With G₀W₀@r²SCAN, we obtain for Br₃CaIn [Cmcm, No. 63] a calculated excess of the least direct gap over the band gap by G0W0, before the exciton of 0.29 eV.

Calculations on CeFe₆Pd₉ [R-3m, No. 166] with DFT-r2SCAN yield a volume of 14.8 Å³ per atom.